First-principles data

IrO2 (1 0 1) surface [P42/mnm], 10.3 Å film; DFT (PBEsol); surface energy 1.94 J/m²